We ran r²SCAN on an O atom (bonded to 4 In; 3.28 Å from the defect) at an O vacancy holding one H (charge +1; as H on metal; the missing O was bonded to 3 In and 1 Ga; nearest metals In at 2.0 Å, In at 2.1 Å, Ga at 2.1 Å, In at 2.7 Å and Ga at 3.7 Å) in amorphous indium-gallium oxide (3:1 In:Ga) (remark: such values missed their lab check; a learned potential made the glass) and found that its quadrupole coupling C_Q of ¹⁷O is -3.31 MHz and its field-gradient asymmetry η is 0.57. When a surface S atom (bonded to H and Zn, and to In of the adsorbate; donating an H bond to S; 0.1 Å below the adsorbate-free surface's top heavy atom; one of 2 alike) beside the adsorbed product of the step S-H* + InMe3 → S-InMe2* + CH4 on zinc-blende ZnS(110) at 1 ML H₂S (one per top Zn), a third of it split into SH and H (coverage 0.82 per nm²) is calculated with r2SCAN+rVV10 (remark: the surface is metastable, as it has a lower form; the product may have lower forms), the bond length S-H is 1.36 Å, the bond length S-Zn is 2.32 Å, the bond length S-In (to the adsorbate) is 2.62 Å and the hydrogen-bond length from H to its acceptor (donated to S) is 2.40 Å. When an O atom (bonded to H and C; donating an H bond to O) of intact adsorbed HCOOH on bare β-Ga₂O₃ (010) surface (coverage 0.73 per nm²) is calculated with HSE06 ΔSCF on r2SCAN+rVV10 geometries (remark: its lab check passed, but had no case like this; the surface is metastable, as it has a lower form; at best metastable, as a reacted form is lower; a bond of the surface opens), the core-level O 1s binding energy (from the vacuum level of the adsorbate-free surface, calibrated to one measured line) is 537.77 eV and the core-level O 1s binding-energy shift (relative to the substrate's own line) is 1.48 eV. When a bilayer of α-In2Se3-type Ga2Te3 (fourfold side down) in AbBcA CbBaC stacking (sites lettered from the bottom, anions in capitals) is calculated with rev-vdW-DF2 (remark: not checked against measurements; rough, as the gap is nearly or fully closed; a layer's own planes slip at some shifts, so it may keep its form only by symmetry), the electrostatic potential step (vacuum above minus below) is -850.8 mV, the interlayer shear mode of rigid layers is 12.7 cm-1 and the interlayer breathing mode of rigid layers is 19.4 cm-1.